DFT results

LAK on r2SCAN geometries gives an O atom (bonded to 3 In and 1 Zn; 3.98 Å from the defect) at interstitial H (charge +1; as a hydroxyl; nearest metals Ga at 2.5 Å, Ga at 2.6 Å, In at 2.6 Å, Ga at 2.9 Å and Zn at 3.1 Å) in amorphous InGaZnO4 (remark: such values missed their lab check; a learned potential made the glass) a ¹⁷O C_Q of -1.95 MHz.